Task: estimate the r²SCAN0+SOC result for ordered K0.5Rb1.5ZnSe2 in Cm.
Answer: energy of mixing from K2ZnSe2 and Rb2ZnSe2 in the Ibam structure 2.776 meV/atom

Q: What does AM05 give for KRbZnSe2 in Ima2?
A: The energy of mixing from K2ZnSe2 and Rb2ZnSe2 in the Ibam structure is 3.048 meV/atom.